adsorbed CH₃CH(CH₃)NH₂ on Al-terminated θ-CuAl₂(001) / detailed balance with unit sticking on rev-vdW-DF2 (remark: this method missed its lab check on binding energies) / log10(k_des/s⁻¹) at 200 °C 5.4 / log10(k_des/s⁻¹) at 300 °C 7.3 / log10(k_des/s⁻¹) at 400 °C 8.7
Ru(0001)-(2×2) with 0.25 ML of O in hcp sites, surface O atom (bonded to 3 Ru, and to Ta of the adsorbate; 0.1 Å above the adsorbate-free surface's top heavy atom) beside intact adsorbed TaF5, coverage 0.99 per nm² / RPBE ΔSCF on r2SCAN+rVV10 geometries (remark: its lab check passed, but had no case like this) / binding energy E_b of the oxygen 1s level with respect to the Fermi energy after calibration to one experimental line 530.64 eV
amorphous InGaZnO4 (cooled at 3 K/ps), Zn atom (bonded to 4 O; 2.63 Å from the defect) at interstitial H (charge -1; as H on metal; nearest metals Ga at 1.6 Å, In at 2.1 Å, Zn at 2.6 Å, Zn at 3.2 Å and Zn at 3.3 Å) / HSE06 on r2SCAN geometries (remark: such values missed their lab check; a learned potential made the glass; usually not the lowest form at this charge; includes a lasting rearrangement of the glass) / QCC C_Q for Zn-67 -23.7 MHz
pristine Co(0001), ordered monolayer of the phosphonic acid C4H11O3P (R-PO(OH)2 → RPO3H* + ½ H2, R = butyl), 3.81 molecules per nm², 1 per cell / optB88-vdW on rev-vdW-DF2 geometries (remark: not checked against measurements; uncertain by about 0.2 μB) / adsorption-induced change in the spin magnetic moment of the ferromagnetic slab 0.0 μB per molecule
an isolated pair of neutral Pd and Ir atoms, lowest electronic state found, spin-unrestricted / scalar-relativistic r2SCAN / N_α − N_β at R = 0.9 Å 3 / N_α − N_β at R = 1 Å 3 / N_α − N_β at R = 1.1 Å 3 / N_α − N_β at R = 1.2 Å 3 / N_α − N_β at R = 1.3 Å 3 / N_α − N_β at R = 1.4 Å 3
gas-phase reaction AlH2Br → AlH + HBr / ωB97M(2)//PBE0-D3(BJ) (remark: the same calculation in ωB97M-V missed its lab check) / ΔH_rxn at 298 K 272.9 kJ mol⁻¹
third transition state in the aqueous cleavage of the Si-H bond of Si(SiH3)(OH)2-H (a cluster model of silicon) by OH⁻, 3 further explicit waters, etchant at 1 mol/L, associative path; at this point: H transfer / ωB97M-V/SMD//B3LYP-D4 / q_IAO(central Si) 1.50 e / IAO partial charge of the leaving hydrogen atom -0.45 e
amorphous Ga-Zn oxide (Ga:Zn = 1:1), Ga atom (bonded to 4 O; 3.36 Å from the defect) at an O vacancy holding one H (charge +1; as H on metal; the missing O was bonded to 1 Ga and 3 Zn; nearest metals Zn at 1.7 Å, Zn at 1.8 Å, Zn at 2.6 Å, Ga at 3.2 Å and Ga at 3.2 Å) / r2SCAN meta-GGA (remark: not checked against measurements; a learned potential made the glass; includes a lasting rearrangement of the glass; without the cell's charged background, about 0.2 eV higher per unit of positive charge; with the core hole its sign may differ) / Ga 1s binding energy shift in the initial-state approximation, relative to the Ga mean in the pristine film 0.09 eV / Ga 1s binding energy shift in the initial-state approximation, relative to the same atom without the defect 0.40 eV
SiF₄ adsorbed on amorphous Si₃N₄ (NH₂: 4.3 nm⁻², NH: 4.3 nm⁻²), coverage 0.86 per nm², intact / rev-vdW-DF2//r2SCAN+rVV10 (remark: not checked against measurements; one small patch, and a learned potential made the glass; the surface is metastable, as it has a lower form; at best metastable, as a reacted form is lower in r2SCAN+rVV10) / binding energy to the surface (negative if bound) -0.81 eV
cyclo[CH₂CH₂CH₂CH₂CH]* → cyclo[CH₂CH₂CH₂CHCH]* + H* on Si-terminated RhSi(011) (MnP type, b < a < c) / r2SCAN+rVV10//rev-vdW-DF2 (remark: not checked against measurements) / reaction energy at infinite separation of the adsorbed species 0.54 eV
an isolated pair of neutral Cu and Se atoms, lowest electronic state found, classical scattering by the repulsive part of the potential, by centre-of-mass energy / scalar-relativistic MP2 (remark: not checked against measurements) / transport cross-section σ_tr at E = 100 eV 3.60 Å²
polar o-phase (Pca21) Hf₀.₅Zr₀.₅O₂ (001) film with 4 layers of metal ions and vacuum on both sides, polar axis c, Hf and Zr in alternate planes, with 1 × (OH⁻ added on the positive face and H⁺ added on the negative face) per 26 Å² cell / HSE06 on r2SCAN+rVV10 geometries (remark: not checked against measurements; rough, as the bare film leaves this phase) / H₂O adsorption energy per pair of charges placed on the faces, relative to the clean slab (negative if exothermic) -0.547 eV
HF₂⁻-mediated Si–N bond breaking in the Si(NHSiH₃)F₂-NHSiH₃ cluster model of silicon nitride in water, 3 further explicit waters, etchant at 1 mol/L, associative path / ωB97M-V/C-PCM//B3LYP-D4 (remark: this method missed its lab check; the change with temperature is unreliable; ωB97M-V's Si-N barriers are far below those from measured etch rates) / lg(k/s⁻¹) per bond from Eyring theory at 80 °C and c(etchant) = 1 mol/L 6.2
all-amorphous Al₂O₃-on-InGaZn₄O₇ stack, Zn atom (bonded to 3 O at 1.86 to 1.94 Å; 3.4 Å from the defect's centre; 1.8 Å into the amorphous InGaZn4O7 from the interface) at an O vacancy with 2 N in place of 2 O beside it (charge +2; 1.2 Å into the amorphous Al2O3 from the interface) in a stack / HSE06 ΔSCF (remark: atoms' shifts narrowly missed their lab check; one small model of the interface; includes a wider rearrangement of the stack) / ΔE_B(Zn 2p) referenced to the average line position inside the a-InGaZn₄O₇ layer without the defect 0.77 eV
short-circuited SrMoO₃/KNbO₃/SrMoO₃ (001) capacitor with a tetragonal P4mm film and MoO₂-terminated electrodes, 17 cation planes thick, ending in KO, cubic perovskite SrMoO3 strained to fit the film, abrupt single-domain model / r2SCAN+rVV10 (remark: not checked against measurements; sensitive to the k-mesh; carriers spilled into the film in r2SCAN+rVV10, so barriers and fields reflect a pinned band edge, not the interface) / D at the film center 31.2 μC/cm²
SiHN(C(CH₃)(NCH₃))(CH₃) adsorbed on Si-terminated NiSi₂(111) / RPBE//rev-vdW-DF2 (remark: the same calculation in rev-vdW-DF2 missed its lab check) / energy of formation from CH₄(g), NH₃(g), SiH₄(g) and H₂(g) 5.18 eV
SiO2 on Si0.5Ge0.5(001) strained to Si, Si dangling bond (backed by two Si and one Ge, a centre of the Pb family) near the interface, 0.9 Å into the Si0.5Ge0.5 from interface 1, total charge 0, reaction: Si• + H2 → Si-H + H / RPBE + transition-state theory with a kT/h prefactor (remark: one path at one site in one model; the released atom ends up bonded, not free; the reactants have a lower arrangement; the same calculation in HSE06 missed its lab check) / lg(k_f/s⁻¹), ZPE-corrected, at 125 °C -1.2 / lg(k_f/s⁻¹), ZPE-corrected, at 400 °C 4.8
gaseous Sb(NMe2), name: (dimethylamido)antimony / r2SCAN-D4//ωB97X-D3(BJ) (remark: not checked against measurements; a ground state's spin is unsure) / ionization energy without geometry relaxation 6.88 eV / IP_ad 6.83 eV / E(neutral) − E(anion) with both at the neutral equilibrium geometry 0.88 eV / EA_ad 1.00 eV
surface reaction CH₃C(O)₂CHC(CH₃)O_ads → CH₃C(CH)O_ads + CH₃C(O)O_ads over Mo(321) / rev-vdW-DF2 (remark: this method missed its lab check) / forward barrier E_a,fwd, referenced to the adsorbed reactant 0.46 eV
the gas-phase addition MoOF4 + BCl3 → Mo(BCl2O)ClF4 / ωB97X-D3(BJ) / Δ_rS(298 K, 1 bar) -141.0 J/(mol K) / vibrational zero-point term in Δ_rH 4.4 kJ mol⁻¹
zinc-blende gallium phosphide (space group F4̄3m), C substituting for P / DD-RSH-CAM (remark: this method missed its lab check) / upper limit of the stable charge-state range 0.00 e / lowest stable charge state q -1 e
the aqueous reaction H2O2 + H16O2Si10 (SMILES O[Si]1(O)[SiH]2[SiH2][SiH]3[SiH2][SiH]([SiH2]2)[SiH2][SiH]1[SiH2]3) → H2O + H16O3Si10 (SMILES O[Si]1(O)O[SiH]2[SiH2][SiH]3[SiH2][SiH]([SiH2]2)[SiH2][SiH]1[SiH2]3), undissociated molecules at 1 mol/L in pure water, no explicit solvent / LC-ωPBE-D3(BJ)/SMD//B3LYP-D4 (remark: checked against only a few measurements) / reaction Gibbs energy Δ_rG at 25 °C -504.3 kJ mol⁻¹
Si(100)-(2×1) with one OH and one H per dimer, all OH on the same side of the dimer row, reaction O-H* + MoO2Cl2 → O-MoO2Cl* + HCl (first ligand exchange), 1.18 nm² cell / transition-state theory on RPBE//r2SCAN+rVV10 (remark: r2SCAN+rVV10 missed its lab check on barriers) / log10 of the gas-surface reaction rate in s⁻¹ per free site at a reactant gas pressure of 1 Torr and 100 °C -13.2 / log10 of the gas-surface reaction rate in s⁻¹ per free site at a reactant gas pressure of 1 Torr and 200 °C -10.5 / log10 of the gas-surface reaction rate in s⁻¹ per free site at a reactant gas pressure of 1 Torr and 300 °C -8.6 / log10 of the gas-surface reaction rate in s⁻¹ per free site at a reactant gas pressure of 1 Torr and 400 °C -7.3
water-induced Ge–H bond scission in the Ge(GeH₃)₂F–H cluster model of Ge in aqueous media, 3 further explicit waters, in pure water, associative path / ωB97M-V/C-PCM//B3LYP-D4 (remark: this method missed its lab check; the change with temperature is unreliable; ωB97M-V's barriers for Ge and SiGe are far above those from measured etch rates) / log10(k_Eyring/s⁻¹) per bond at 80 °C in pure water -10.5 / log10(k_Eyring/s⁻¹) per bond at 160 °C in pure water -7.8